DFT results

With DFT-PBEsol, we obtain for Sc2PtCu2 in I4/mmm a mean atomic volume of 15.7 Å³/atom.
With r²SCAN+D3(BJ)-ATM, we obtain for C6H5I2N in #19 (+2% biaxial strain in the (010) plane, other dimensions held) an energy relative to the unstrained structure of 0.610 meV per atom and a half-trace of the in-plane stress tensor (compression negative) of 0.301 GPa.
Calculations on Zr3HfY4O14 in #166 (-3% biaxial strain in the (0001) plane) with DFT-r2SCAN (remark: doubtful) yield an energy relative to the unstrained structure of 26.51 meV per atom.
With PET-OMat-S (machine-learned potential), we obtain for Mg2SiSe4 in #227 a longitudinal wave speed cL in a polycrystal of 4.948 km s⁻¹, a polycrystalline shear wave velocity of 2.752 km s⁻¹ and a θD^el of 322.0 K.
Calculations on OsSrF6 in #148 with DFT-r2SCAN (remark: without LO-TO splitting) yield a top zone-centre optical mode of 633 1/cm.
With DFT-r2SCAN, we obtain for Co4FeTi in #216 (remark: doubtful) a mean atomic volume of 12.0 Å³/atom.
Calculations on Pt2SnZrSe8 in #1 with OFR2 (remark: doubtful: it includes the strain energy of another functional's geometry) yield an E_form of -0.67 eV atom⁻¹.
With DFT-PBEsol, we obtain for Ag2CoSc3 in #123 a mean atomic volume of 17.7 Å³/atom.
Calculations on IrNa2Br6 in #225 with AM05 yield a density of states N(E) averaged over approximately EF ± 0.2 eV of 0.795 states/eV per atom.
With DFT-r2SCAN, we obtain for RuZrAs in #157 (on the lattice of ZrRuP) a computed band gap of 0.00 eV. Experimentally, unstrained RuZrAs (Fe2P type, P-62m) has a band gap of 0 eV (a metal, no gap).
With HSE12s, we obtain for Sn4Au2Ag in #166 a computed band gap of 0.00 eV.
Calculations on InCuAgY3Al3 in #174 with PET-MAD-S 1.6 (machine-learned potential) yield a single-crystal elastic constant C44 of 64.53 GPa, a Poisson's ratio (Hill) of 0.255, a longitudinal wave speed cL in a polycrystal of 4.994 km s⁻¹, a polycrystalline shear wave velocity of 2.865 km s⁻¹ and a θD^el of 342.5 K.
With DFT (LDA), we obtain for BaSbAsO6 in #162 (remark: doubtful: it includes the strain energy of another functional's geometry) an E_form of -1.99 eV atom⁻¹.
Calculations on Zn5Pb2SeTe6 in #160 with DFT-PBEsol yield a mean atomic volume of 24.8 Å³/atom.
With EAM (force field), we obtain for Ta8Ni3Pt in I4122 a polycrystalline shear wave velocity of 1.820 km s⁻¹ and a θD^el of 242.0 K.
With PBEsol+SOC, we obtain for ZnPt5Fe2 in #139 (spins alternating (100) planes) (remark: doubtful: it includes the strain energy of another functional's geometry) an E − EFM (reference started ferromagnetic) of 83.84 meV per Fe atom.